Computed values

Within DFT-PBE, Ag2O3 (silver oxide) (Fdd2) (-1.5% uniaxial deformation along [001]) (remark: doubtful) is found to have a hole effective mass (harmonic mean over directions) of 3.107 m0. ordered Ga0.375Al0.625N (Cm) (under biaxial strain of -0.5% in the (001) plane) was studied in DFT-PBE, where its hole effective mass (harmonic mean over directions) equals 0.642 m0.